Simulation summary

(101) surface of α-cristobalite SiO2 with OCH3 at a coverage of 4.9 nm⁻², Cl atom (bonded to C of the surface) of reacted BCl3 (split into BCl2 (on O) and CH3Cl (with CH3 from the slab, with no bond to the surface)), coverage 0.61 per nm² by r²SCAN ΔSCF on r²SCAN+rVV10 geometries (remark: not checked against measurements; other products may be lower) → Cl 2p3/2 BE shift (reference: Cl attached to B in BCl3 vapor) -2.19 eV, Cl 2p3/2 binding-energy shift excluding final-state relaxation, relative to Cl bound to B in gaseous BCl3 -1.42 eV, final-state relaxation contribution to the Cl 2p3/2 chemical shift from chlorine bonded to boron in the free BCl3 molecule -0.77 eV